Computed values

PBE gives a (10-10) slab of trigonal TaMoN2 (space group P-3m1, no. 164) (film thickness 10.0 Å) a vacuum work function of 4.2 eV. PBE gives a (001) slab of tetragonal MnFeAl2Sn2 (space group P-4m2, no. 115) (film thickness 17.9 Å) a vacuum work function of 4.4 eV. PBE gives a slab cut parallel to the (100) plane of LaSbTe (slab thickness of about 9 Å, indexed in the ordered cell, Te atoms nearest the surface replaced with P) a vacuum work function of 4.3 eV. PBEsol gives the (010) surface of FeAs2 (space group Pnnm) (12.0 Å film) a vacuum work function of 5.0 eV. PBE predicts that a (100) slab of orthorhombic HfTiB2 (space group Pmn2_1, no. 31) (film thickness 4.7 Å) has a vacuum work function of 3.7 eV. LDA gives a (10-10) slab of anti-NiAs-type niobium(III) nitride (film thickness 5.2 Å) a vacuum work function of 3.2 eV. In the lab, NbN (phase not stated) shows a work function of 3.92 eV. WC predicts that a (001) film of ScN (about 14 Å thick) has a vacuum work function of 3.6 eV. r2SCAN+rVV10 gives a 2D form of rhombohedral TlGaGe2Te2 (space group R3m, no. 160) (2-layer-thick film) (remark: doubtful) a vacuum work function of 4.5 eV. HSEsol gives a (001) film of Pt2GeSi (about 11 Å thick (on the ordered crystal's own axes), with C for the outermost Si) a vacuum work function of 4.8 eV. PBE predicts that a (001) slab of monoclinic Ni3Ga2Sb2 (space group C2/m, no. 12) (film thickness 10.3 Å) has a vacuum work function of 4.1 eV. PBEsol predicts that the (001) surface of Pt2Mo-type MoNi2 (space group Immm) (11.4 Å film) has a vacuum work function of 5.2 eV. PBEsol predicts that a (110) slab of tetragonal Fe3Co2Ni (space group P4/mmm, no. 123) (film thickness 4.1 Å) has a vacuum work function of 4.7 eV.